Computed values

formula & symmetry & system & functional & remark & result \\
\hline
CaFe2O4-type CaCo$_2$O$_4$ & - & - & r²SCAN+U & - & h⁺ polaron eff. mass 9.3 mₑ \\
Y$_3$RhIr$_2$In$_3$ intermetallic & P-62m, no. 189 & - & DFT (r2SCAN) & - & Ir quadrupolar coupling constant C$_Q$ (absolute value) 558 MHz; highest nuclear quadrupole resonance frequency of iridium 279 MHz \\
1L MoTe$_2$ supported on Ag(110) & - & - & r²SCAN+rVV10 & - & vacuum level (VL) shift due to the added sheet -0.077 eV \\
Fe3Pd3Pt2 & Cmmm & - & r²SCAN + SOC & - & magnetic anisotropy constant K 0.84 MJ/m³; magnetic anisotropy energy (MAE) 0.20 meV per magnetic atom; anisotropy field B$_a$ 1.7 T; magnetic hardness parameter 0.85; theoretical maximum energy product 292 kJ/m³ \\
CaVOS$_2$ & C2/m, no. 12 & - & DFT (r2SCAN) & - & density of electronic states at ε$_F$ 0.13 per eV per atom \\
calcium cadmium oxide (Ca$_9$CdO$_{10}$) & C2/m, no. 12 & native cadmium interstitial (Cd$_{i}$), in the growth that favours it most & r²SCAN with HSE06 band edges & further charges may be stable & formation energy (charge +2, Fermi level at VBM) 0.99 eV \\
CrFe$_2$Rh$_9$ intermetallic & P4/mmm, no. 123 & - & r²SCAN + SOC & - & magnetic anisotropy constant K 0.13 MJ/m³; magnetic anisotropy energy (MAE) 0.043 meV per magnetic atom; anisotropy field B$_a$ 0.65 T; magnetic hardness parameter 0.81; theoretical maximum energy product 48 kJ/m³ \\
W3MnB3 & Cmcm & - & r²SCAN + SOC & - & magnetic anisotropy constant K 8.79 MJ/m³; magnetic anisotropy energy (MAE) 4.0 meV per magnetic atom; anisotropy field B$_a$ 75 T; magnetic hardness parameter 11.23; theoretical maximum energy product 17 kJ/m³ \\
Nb9VO25 & I-4 & holes & r²SCAN + SOC & The holes are so heavy that they may hop rather than move in bands, which the calculation assumes & maximum S²σ/τ at 300 K 5.4 ×10¹⁰ W/(m K² s); maximum S²σ/τ at 600 K 8.4 ×10¹⁰ W/(m K² s) \\
barium iridium tin boride (Ba$_2$Ir$_2$Sn$_2$B) & C2/m, no. 12 & - & DFT (r2SCAN) & - & Ir quadrupolar coupling constant C$_Q$ (absolute value) 91.4 MHz; highest nuclear quadrupole resonance frequency of iridium 46.1 MHz \\
Ca$_5$AuZn$_2$ intermetallic & I4/mcm, no. 140 & - & DFT (r2SCAN) & - & V$_{zz}$(Au) -12.0 ×10²¹ V/m²; EFG asymmetry parameter η at the Au site 0.00; Au quadrupolar coupling constant C$_Q$ (absolute value) 158 MHz; highest nuclear quadrupole resonance frequency of gold 79.2 MHz \\
YIrH3 & Cmcm & 193Ir Mössbauer spectrum & DFT (r2SCAN) & - & Ir quadrupole splitting 3.26 mm/s; V$_{zz}$(Ir) 21.1 ×10²¹ V/m²; EFG asymmetry parameter η at the Ir site 0.03 \\
lutetium niobate (LuNbO$_4$) & P2/c, no. 13 & titanium on the niobium site (Ti$_{Nb}$), in the growth that favours it most & r²SCAN with HSE06 band edges & - & defect formation energy at mid-gap 0.11 eV \\
Zr$_2$CoCuSn$_2$ intermetallic & P3m1, no. 156 & - & DFT (r2SCAN) & - & unsigned on-site spin magnetic moment (Co, w/ SOC) 0.73 μ_B \\
CoPd$_4$Pt$_4$ intermetallic & I4/mmm, no. 139 & - & r²SCAN + SOC & - & m$_{orb}$(Pd) for M ∥ c 0.011 μ_B; m$_{orb}$(Pt) for M ∥ c 0.113 μ_B; μ$_{orb}$ of Co (spins ∥ [110]) 0.031 μ_B; μ$_{orb}$ of Pd (spins ∥ [110]) 0.013 μ_B; μ$_{orb}$ of Pt (spins ∥ [110]) 0.125 μ_B \\
potassium rhodium iridium selenide (K$_3$Rh$_2$IrSe$_6$) & C2/m, no. 12 & - & DFT (r2SCAN) & - & V$_{zz}$(Ir) 7.55 ×10²¹ V/m²; EFG asymmetry parameter η at the Ir site 0.00; Ir quadrupolar coupling constant C$_Q$ (absolute value) 149 MHz; highest nuclear quadrupole resonance frequency of iridium 74.5 MHz \\